Computed values

At the DFT-PBEsol level, Cl migration by the interstitial mechanism in α-quartz GeO2 [P3121] (path: the lowest for long-range travel along one line, charge -1) (remark: a rival form or path lies close; not checked against measurements) shows a lowest principal component of the activation elastic dipole tensor, transition state minus the orientation average of the ground state (positive if the crystal expands) of -2.8 eV, a ΔP$_2$ (ΔP$_1$ ≤ ΔP$_2$ ≤ ΔP$_3$), principal values of the saddle-point elastic dipole minus the orientation-averaged ground-state dipole, positive = expansive of 1.0 eV and a max. principal value of the migration dipole tensor, transition state minus orientational average of the ground state (> 0 for expansion) of 3.0 eV.